crystal	case	method	remark	initial-state O 1s binding-energy shift (relative to its element's mean in the defect-free film) [eV]	initial-state O 1s binding-energy shift (relative to the same atom without the defect) [eV]
amorphous form of InGaZnO4	O atom (bonded to 2 In and 1 Ga; 3.13 Å from the defect) at interstitial H (charge -1; as H on metal; nearest metals Zn at 1.6 Å, Ga at 1.9 Å, Zn at 2.7 Å, Zn at 3.0 Å and Zn at 3.6 Å)	r2SCAN	not checked against measurements; a learned potential made the glass; usually not the lowest form at this charge; without the cell's charged background, about 0.2 eV higher per unit of positive charge; with the core hole its sign may differ	-0.39	-0.03